We ran r2SCAN+SOC on Cr3MnAl2 (space group P4mm) and found that its theoretical E_gap is 0.00 eV.
We ran DFT-r2SCAN on Ca3SiO5 (space group P-43m) (at the lattice parameters of Ca3GeO5) and found that its mean nearest-neighbor separation is 2.000 Å and its average Si-site bond length (4 nearest neighbors) is 1.638 Å.
When GeCu2O4 (space group C2/c) (under uniaxial strain of +2.4% in the [100] direction, other dimensions fixed) is calculated with PBEsol+DMFT, the maximum long-time d-shell magnetic moment in the paramagnetic phase is 0.863 μB and the largest instantaneous d-shell magnetic moment is 0.943 μB.
We ran DFT-PBEsol on Cs3KAg4O4 (space group P1) (remark: without LO-TO splitting) and found that its highest phonon wavenumber at q = 0 (without LO–TO splitting) is 521 cm^-1.
We ran DFT-PBEsol on Si3GeN4 (space group Pm) and found that its harmonic mean of the directional hole effective masses is 0.412 m_0, its Voigt–Reuss–Hill shear modulus is 77.09 GPa, its E_VRH is 191.7 GPa, its maximum zone-centre phonon frequency ω_max of the modelled cell is 963.4 cm^-1, its SiN–GeN mixing energy (Pnnm endmembers as reference) is 3.594 meV atom⁻¹ and its ν_VRH is 0.243.
We ran DFT-r2SCAN on Ba2YK5S6 (space group C2/m) and found that its minimum optical phonon frequency ω_min at the Γ point (imaginary modes negative) is -55.24 cm^-1.
When Sr2ScO3Cl (space group P4/nmm) is calculated with SevenNet-l3i5+D3(BJ) (machine-learned potential), the V/N is 16.8 Å³ per atom.
We ran DFT-HSE06 on Ti3Ga (space group P63/mmc) (on the lattice of Ti3Sn) (remark: without LO-TO splitting) and found that its highest phonon wavenumber at q = 0 (without LO–TO splitting) is 272 cm^-1.
We ran DFT (LDA) on Zr3S4Te2 (space group P-3m1) (+1% equibiaxial strain in (0001), other strain components zero) and found that its DOS near EF (about ±0.2 eV) is 0.268 states/eV per atom, its total energy per atom referenced to zero strain is 1.471 meV atom⁻¹ and its average in-plane normal stress (+ tensile, − compressive) is 1.056 GPa.
We ran DFT-HSE06 on Ta2NbWRu2 (space group Cmmm) (-1.5% uniaxial strain along [001]) and found that its theoretical E_gap is 0.00 eV.
We ran r2SCAN-L on Ca3S2BrCl (space group Cm) and found that its average electron effective mass is 0.64 m_0.
When Si2CGe (space group I-42d) ((001) plane strained biaxially by -0.75%) is calculated with DFT (LDA), the V/N is 14.5 Å³ per atom.
We ran DFT-PBEsol on HfRePtSe6 (space group P3m1) (remark: doubtful: it includes the strain energy of another functional's geometry) and found that its ΔHf is -0.52 eV/atom.
When Cd2ZnSe2Te (space group I-4m2) is calculated with DFT-PBEsol, the V/N is 27.9 Å³ per atom.
When SrCaY2Au4Zn4 (space group C2/m) is calculated with HSEsol, the theoretical E_gap is 0.00 eV.
We ran PET-MAD-S 1.6 (machine-learned potential) on ScAgGa (space group P-6m2) (uniaxial strain ε = -0.75% along [1-100]) and found that its total energy per atom referenced to zero strain is 0.456 meV atom⁻¹ and its stress along the uniaxial loading direction (positive for tension) is -1.097 GPa.
When PbSn4S5 (space group R-3m) is calculated with BEEF-vdW, the V/N is 26.2 Å³ per atom.
We ran HSE06+D3(BJ) on Pt4TeS3Se4 (space group Cm) (remark: doubtful: it relaxed to a cell whose proportions differ from the given one's by over 8%) and found that its theoretical E_gap is 0.00 eV.
We ran MACE-MPA-0 (machine-learned potential) on Ba2MnTeO6 (space group Fm-3m) (-1.5% biaxial strain in the (001) plane) (remark: not the ground state) and found that its minimum optical phonon frequency ω_min at the Γ point (imaginary modes negative) is 87.92 cm^-1.
When MoVC (space group Cmmm) is calculated with DFT-HSE06, the DOS near EF (about ±0.2 eV) is 0.537 states/eV per atom.
We ran SevenNet-l3i5 (machine-learned potential) on Ta2Ni3Ir (space group R-3m) and found that its bulk modulus B is 240 GPa.
We ran DFT-PBEsol on Pb3SiGe4 (space group Amm2) and found that its V/N is 28.8 Å³ per atom.
We ran DFT-PBEsol on MgYScHfO6 (space group R3) (-3.6% equibiaxial strain in (0001), other strain components zero) and found that its static dielectric constant ε0 is 14.4.
We ran PET-OMAD-S (machine-learned potential) on CdAl2Te4 (space group I422) and found that its minimum optical phonon frequency ω_min at the Γ point (imaginary modes negative) is -48.37 cm^-1.